First-principles data

Crystal, Symmetry, Method, Lowest optical phonon at the zone centre (negative if imaginary) [cm⁻¹]
monoclinic In₄O₅Te, "C2/m, No. 12", DFT-PBEsol, -83.22